Simulation summary

Crystal; Case; Theory; Remark; Result
C replacing O, plus added H, near the interface of an amorphous Al2O3 layer on amorphous InGa3Zn2O8; 5.9 angstroms inside the InGa3Zn2O8 (amorphous) from interface 1; HISS; "one site in one model; one charge is only metastable; the passivant doesn't stay bonded at the defect; includes a wider rearrangement of the stack; an unsure charge correction; the same calculation in HSE06 missed its lab check"; trap energy ET − EV for the +5/+4 transition, with respect to the a-InGa3Zn2O8 valence band 6.77 eV
In_Hf near the a-HfO2/a-InGa3Zn2O8 interface; at a depth of 0.4 Å in amorphous HfO2 from interface 1, 6-fold coordinated by O; HISS; "one site in one model; a metastable level in HSE06; the same calculation in HSE06 missed its lab check"; trap energy ET − EV for the 0/-1 transition, with respect to the a-InGa3Zn2O8 valence band 1.89 eV